DFT results

amorphous 1:2:1 indium-gallium-zinc oxide, O atom (bonded to 1 In, 2 Ga and 1 Zn at 1.84 to 2.30 Å), non-defective cell, melt-quench realization 1 / HSE06 on r2SCAN geometries (remark: such values missed their lab check; a learned potential made the glass; the sign means little, as η is near 1) / C_Q (e²qQ/h) of ¹⁷O: 3.83 MHz
amorphous InGaZnO4 of low density (4.75 g/cm³), O atom (bonded to 2 In and 2 Zn; 2.88 Å from the defect) at an O vacancy holding one H (charge -1; as H on metal; the missing O was bonded to 1 In and 3 Zn; nearest metals Zn at 1.7 Å, In at 2.0 Å, Zn at 2.3 Å, Zn at 3.1 Å and Zn at 3.2 Å) / HSE06 on r2SCAN geometries (remark: such values missed their lab check; a learned potential made the glass; it may ionize in a larger cell; metals trap two of the electrons, and in HSE06 such forms are almost never as stable as charge +1) / C_Q (e²qQ/h) of ¹⁷O: 3.22 MHz
amorphous 2:1:1 indium-gallium-zinc oxide, O atom (bonded to 2 In and 1 Ga; 2.81 Å from the defect) at interstitial H (charge +1; as a hydroxyl; nearest metals Ga at 2.4 Å, In at 2.7 Å, In at 2.8 Å, Ga at 2.9 Å and Zn at 3.0 Å) / HSE06 on r2SCAN geometries (remark: such values missed their lab check; a learned potential made the glass) / C_Q (e²qQ/h) of ¹⁷O: 5.29 MHz
amorphous 4:2:3 indium-gallium-zinc oxide, O atom (bonded to 2 In and 1 Ga; 2.89 Å from the defect) at an O vacancy holding one H (charge -1; as H on metal; the missing O was bonded to 3 In; nearest metals In at 1.7 Å, In at 2.1 Å, In at 2.3 Å, Ga at 3.0 Å and Zn at 3.1 Å) / LAK on r2SCAN geometries (remark: such values missed their lab check; a learned potential made the glass; it may ionize in a larger cell; metals trap two of the electrons, and in HSE06 such forms are almost never as stable as charge +1) / C_Q (e²qQ/h) of ¹⁷O: 5.01 MHz
amorphous In-Zn oxide (In:Zn = 1:5), O atom (bonded to 1 In and 3 Zn; 3.19 Å from the defect) at an O vacancy (charge +2; the missing O was bonded to 3 In; nearest metals In at 2.1 Å, In at 2.3 Å, In at 2.9 Å, Zn at 2.9 Å and Zn at 3.1 Å) / r2SCAN (remark: such values missed their lab check; a learned potential made the glass; includes a lasting rearrangement of the glass) / C_Q (e²qQ/h) of ¹⁷O: -0.95 MHz / electric field gradient asymmetry parameter: 0.89
amorphous In$_2$O$_3$, O atom (bonded to 4 In; 3.30 Å from the defect) at an O vacancy holding one H (charge -1; as H on metal; the missing O was bonded to 3 In; nearest metals In at 1.8 Å, In at 1.9 Å, In at 2.2 Å, In at 3.5 Å and In at 3.5 Å) / r2SCAN (remark: such values missed their lab check; a learned potential made the glass; it may ionize in a larger cell; metals trap two of the electrons, and in HSE06 such forms are almost never as stable as charge +1) / C_Q (e²qQ/h) of ¹⁷O: 2.50 MHz / electric field gradient asymmetry parameter: 0.66
amorphous 2:2:1 indium-gallium-zinc oxide, O atom (bonded to 2 In and 1 Ga; 2.97 Å from the defect) (the higher in coupling of 2 such) at interstitial H (charge -1; as H on metal; nearest metals In at 1.9 Å, In at 2.0 Å, In at 2.8 Å, In at 3.1 Å and In at 3.4 Å) / HSE06 on r2SCAN geometries (remark: such values missed their lab check; a learned potential made the glass; usually not the lowest form at this charge) / C_Q (e²qQ/h) of ¹⁷O: 5.56 MHz
amorphous In-Ga-Zn oxide (In:Ga:Zn = 3:1:2), O atom (bonded to 4 In; 2.93 Å from the defect) at an O vacancy holding one H (charge +1; as H on metal; the missing O was bonded to 3 In and 1 Zn; nearest metals Zn at 2.0 Å, In at 2.2 Å, In at 2.5 Å, In at 2.5 Å and In at 3.6 Å) / LAK on r2SCAN geometries (remark: such values missed their lab check; a learned potential made the glass) / C_Q (e²qQ/h) of ¹⁷O: 1.35 MHz
amorphous Ga2O3, O atom (bonded to 3 Ga at 1.83 to 2.07 Å), defect-free, quenched sample 1 / r2SCAN (remark: such values missed their lab check; a learned potential made the glass) / C_Q (e²qQ/h) of ¹⁷O: 6.82 MHz / electric field gradient asymmetry parameter: 0.12
amorphous 10:1:1 indium-gallium-zinc oxide, O atom (bonded to 4 In; 2.57 Å from the defect) at an O vacancy holding two H (charge 0; as two H on metals; the missing O was bonded to 2 In, 1 Ga and 1 Zn; nearest metals Ga at 2.2 Å, Zn at 2.2 Å, In at 2.2 Å, In at 2.3 Å and In at 3.6 Å) / r2SCAN (remark: such values missed their lab check; a learned potential made the glass) / C_Q (e²qQ/h) of ¹⁷O: -3.28 MHz / electric field gradient asymmetry parameter: 0.35
amorphous oxide of In and Ga in the atomic ratio 1:2, O atom (bonded to 1 In and 2 Ga; 2.75 Å from the defect) at an O vacancy (charge 0; the missing O was bonded to 2 In and 2 Ga; nearest metals Ga at 1.5 Å, In at 1.9 Å, In at 2.3 Å, Ga at 2.5 Å and Ga at 3.4 Å) / r2SCAN (remark: such values missed their lab check; a learned potential made the glass) / C_Q (e²qQ/h) of ¹⁷O: 5.65 MHz / electric field gradient asymmetry parameter: 0.23
amorphous oxide of In and Ga in the atomic ratio 1:5, O atom (bonded to 2 In and 1 Ga; 2.92 Å from the defect) at an O vacancy (charge 0; the missing O was bonded to 2 In and 2 Ga; nearest metals In at 2.0 Å, In at 2.0 Å, Ga at 2.1 Å, Ga at 2.5 Å and Ga at 3.1 Å) / LAK on r2SCAN geometries (remark: such values missed their lab check; a learned potential made the glass) / C_Q (e²qQ/h) of ¹⁷O: 4.75 MHz
amorphous 1:1:4 indium-gallium-zinc oxide, O atom (bonded to 1 In, 1 Ga and 1 Zn; to 1 In, 1 Ga and 2 Zn without the defect; 1.99 Å from the defect) at interstitial H (charge -1; as a hydroxyl; nearest metals Zn at 2.5 Å, In at 2.5 Å, Zn at 2.6 Å, Zn at 2.6 Å and In at 2.7 Å) / LAK on r2SCAN geometries (remark: such values missed their lab check; a learned potential made the glass; it may ionize in a larger cell; metals trap two of the electrons, and in HSE06 such forms are almost never as stable as charge +1; includes a lasting rearrangement of the glass) / C_Q (e²qQ/h) of ¹⁷O: 4.04 MHz